With HSE06, we obtain for rock-salt strontium sulfide a calculated band gap of 3.50 eV. As measured, SrS (Fm-3m) has a band gap of 4.1 eV (298 K).
With HSE06, we obtain for Sr2TiPbO6 (space group P4/mmm, no. 123) a calculated band gap of 1.33 eV.